Ru2Al3 in I4/mmm, off-center C_Al, 2a sublattice of Al
functional: PBEsol + defect scattering theory
remark: not checked against measurements
residual resistivity in the dilute limit (averaged over directions): 32.3 μΩ cm per at.%

W in Im-3m, off-center O_W
functional: RPBE + defect scattering theory
remark: spin-orbit coupling would change it
residual resistivity in the dilute limit: 13.1 μΩ cm per at.%

Pd2Si in P-62m, Si vacancy, the 2c Si site
functional: r²SCAN + defect scattering theory
remark: not checked against measurements; the crystal distorts easily, so it may depend on the cell; a host atom left its site as it relaxed; may depend on the cell's size
residual resistivity in the dilute limit (averaged over directions): 49.0 μΩ cm per at.%
residual resistivity in the dilute limit (along a): 58.6 μΩ cm per at.%
residual resistivity in the dilute limit (along c): 29.9 μΩ cm per at.%

Ni3Si in Pm-3m, off-center C_Si
functional: r²SCAN + defect scattering theory
remark: not checked against measurements; may not be converged with the cell's size
residual resistivity in the dilute limit: 18.8 μΩ cm per at.%